Computed values

| Formula | Symmetry | Functional | Result |
|---|---|---|---|
| BaYAgS2Se | Cmcm | GGA-PBEsol | orientationally averaged electronic relative permittivity εr,∞ 6.942; direction-averaged n(0) 2.635 |
| Cs2K2AuCl3 | P4/mmm | GGA-PBEsol | orientationally averaged electronic relative permittivity εr,∞ 2.803; direction-averaged n(0) 1.674; ne − no 0.070 |
| WMg2CaO6 | R3, no. 146 | r2SCAN meta-GGA | orientationally averaged electronic relative permittivity εr,∞ 3.825; direction-averaged n(0) 1.956; ne − no -0.036 |
| ordered K0.5Na0.5C | Pmmn, no. 59 | r2SCAN meta-GGA | orientationally averaged electronic relative permittivity εr,∞ 2.597; direction-averaged n(0) 1.611 |